Task: estimate the GGA-PBEsol result for a neutral missing hydrogen atom (6-fold site) in Cs2MgH4 [I4/mmm] (supercell of 63 atoms).
Answer: net spin magnetic moment per cell 1 μ_B and largest local magnetic moment (spin contribution) 0.022 μ_B

Task: estimate the WC result for titanium replacing copper in copper(I) tetracyanoborate [P-43m] (site fraction 1/4).
Answer: net spin magnetic moment per cell 0.999 μ_B and largest local magnetic moment (spin contribution) 0.568 μ_B